Crystal & Symmetry & Case & Functional & Result \\
\hline
cubic LiZrIrSn & F-43m & - & PBEsol & bulk modulus 152 GPa \\
triclinic ordered BeBr$_{1.5}$Cl$_{0.5}$ & P1 & - & r²SCAN+D3(BJ) & volume 25.5 Å³ per atom \\
rhombohedral LiScSeTe & R3m & - & PBEsol & formation enthalpy -1.39 eV/atom \\
PdCo8 & I4/mmm & +1% biaxial strain in the (001) plane & MEAM (force field) & strain energy 2.607 meV atom⁻¹; average in-plane stress (tensile positive) 3.519 GPa \\